First-principles data

## In2ScB2N5 (space group R3m), on the lattice of In2GaB2N5
LAK results
remark: doubtful
mh* (harmonic average over directions): 0.690 m0

## YAg4Ga (space group Cmmm)
DFT-PBEsol results
θD from the mean sound velocity: 264.6 K

## Hf3Ru4Ge4 (space group No. 71)
PET-OMat-S (machine-learned potential) results
lowest zone-centre optic mode frequency (negative when imaginary): 53.41 cm⁻¹

## Mo2V2S3Te5 (space group P3m1)
DFT (LDA) results
magnetic moment: 0.11 μ_B/atom